DFT results

an isolated pair of neutral Sc and I atoms, lowest electronic state found, positive if the I end is positive
functional: scalar-relativistic r²SCAN
dipole moment at a separation of 2 Å: -1.53 D
dipole moment at a separation of 2.2 Å: -2.94 D
dipole moment at a separation of 2.4 Å: -3.34 D

gaseous Zr(SiH2Cl)Cl3
functional: ωB97X-D3(BJ)
permanent dipole moment: 2.60 D

gaseous SiH2FCl, name: chlorofluorosilane
functional: ωB97M-V without VV10//ωB97X-D3(BJ)
total dipole moment: 1.35 D
mean static electronic polarisability: 5.92 Å3

isolated Ta⁰–Tl⁰ atom pair, lowest state found, positive when the dipole vector (− to +) points toward Tl
functional: scalar-relativistic r²SCAN
dipole moment at a separation of 0.45 Å: -2.32 D
dipole moment at a separation of 0.5 Å: -2.36 D
dipole moment at a separation of 0.6 Å: -3.86 D
dipole moment at a separation of 0.7 Å: -6.34 D
dipole moment at a separation of 0.8 Å: -4.29 D
dipole moment at a separation of 0.9 Å: -3.90 D

isolated Li⁰–S⁰ atom pair, lowest state found, positive when the dipole vector (− to +) points toward S
functional: scalar-relativistic r²SCAN
dipole moment at a separation of 1.2 Å: -3.22 D
dipole moment at a separation of 1.3 Å: -3.44 D
dipole moment at a separation of 1.4 Å: -3.73 D
dipole moment at a separation of 1.5 Å: -4.07 D
dipole moment at a separation of 1.6 Å: -4.45 D

gaseous ReI
functional: PBE0-D3(BJ)
remark: a ground state's spin is unsure
total dipole moment: 2.30 D
ε_HOMO: -5.68 eV
theoretical HOMO/LUMO gap, ΔEH-L: 2.54 eV
zero-point vibrational energy: 1.0 kJ/mol
standard molar entropy at 298 K: 288 J/(mol K)
harmonic frequency of the strongest IR band: 171 cm⁻¹

gaseous GaMe(OMe)2, name: dimethoxo(methyl)gallium
functional: ωB97M-V without VV10//ωB97X-D3(BJ)
total dipole moment: 1.94 D

gaseous [MoI5]2
functional: PBE0-D3(BJ)
remark: a ground state's spin is unsure
total dipole moment: 0.02 D
ε_HOMO: -6.96 eV
theoretical HOMO/LUMO gap, ΔEH-L: 1.71 eV
zero-point vibrational energy: 18.5 kJ/mol
standard molar entropy at 298 K: 764 J/(mol K)
harmonic frequency of the strongest IR band: 240 cm⁻¹

isolated P⁰–Ge⁰ atom pair, lowest state found, positive when the dipole vector (− to +) points toward Ge
functional: scalar-relativistic r²SCAN
dipole moment at a separation of 0.5 Å: -1.39 D
dipole moment at a separation of 0.6 Å: -2.80 D
dipole moment at a separation of 0.7 Å: 0.54 D
dipole moment at a separation of 0.8 Å: 0.28 D
dipole moment at a separation of 0.9 Å: 0.09 D
dipole moment at a separation of 1 Å: 0.00 D

gaseous Ta(O)H2, name: dihydridooxotantalum
functional: ωB97M-V without VV10//ωB97X-D3(BJ)
total dipole moment: 3.54 D

gaseous CuF
functional: PBE0-D3(BJ)
permanent electric dipole moment: 4.99 D
ε_HOMO: -7.45 eV
theoretical energy gap between the HOMO and LUMO: 4.41 eV
ZPE: 3.7 kJ/mol
standard molar entropy at 298 K: 226 J/(mol K)

gaseous IrCp(CO)2
functional: PBE0-D3(BJ)
permanent electric dipole moment: 3.86 D
ε_HOMO: -6.08 eV
theoretical energy gap between the HOMO and LUMO: 5.30 eV
ZPE: 267.8 kJ/mol
standard molar entropy at 298 K: 407 J/(mol K)